compound & symmetry & system & functional & result \\
\hline
ordered PtS$_{0.25}$Se$_{1.25}$Te$_{0.5}$ & P3m1 & - & rev-vdW-DF2 & DOS within ~0.4 eV of E$_F$ 0.313 states/eV per atom \\
CuInSn & F$\bar{4}$3m & - & DFT-r2SCAN & DOS within ~0.4 eV of E$_F$ 0.332 states/eV per atom \\
L21 Co$_2$FeSi & - & hafnium dopant on an iron site, 1 in 8 & DFT-PBEsol & DOS within ~0.4 eV of E$_F$ 1.033 states/eV per atom; spin polarization near the Fermi level -61.97 %; net magnetic moment of the simulation cell (spin only) 37.78 μ_B; maximum spin magnetic moment on a single atom 2.750 μ_B \\
CaCuPtGe$_2$ & I$\bar{4}$m2 & neutral missing calcium atom, 25-atom cell & HISS & DOS within ~0.4 eV of E$_F$ 0.352 states/eV per atom \\